With r2SCAN, we obtain for Ba4Pd2Ge [I-42d] a modulus of rigidity (G) of 13 GPa and a Young's modulus E of 33 GPa.
Calculations on Mg3VO4 [P2/c] with r2SCAN+U yield a modulus of rigidity (G) of 127 GPa and a Young's modulus E of 306 GPa.
With r2SCAN, we obtain for Bi₂Si₂O₇ [P2₁/c] a modulus of rigidity (G) of 26 GPa and a Young's modulus E of 67 GPa.
Calculations on CaAu₃HgBi [R3m] with r2SCAN yield a modulus of rigidity (G) of 21 GPa and a Young's modulus E of 57 GPa.